We ran r2SCAN on CaPa2As4 (Cc) (no spin) and found that its E_form is -1.22 eV atom⁻¹. We ran r2SCAN on MoAlB4 (Immm) and found that its shear modulus μ is 169 GPa and its E-modulus is 416 GPa. We ran PBE on MoMg2O4Br2 (Amm2, orthorhombic) and found that its mass density is 2.06 g cm⁻³, its E_compound − E_competing phases is 21 meV per atom and its cohesive energy is 4.76 eV atom⁻¹. We ran PBEsol+U+V on orthorhombic AgF2 (element: Ag) and found that its mean linear-response U is 6.81 eV, its mean linear-response V (metal–ligand) is 1.03 eV and its d character of the VBM (PBEsol+U+V) is 25 %.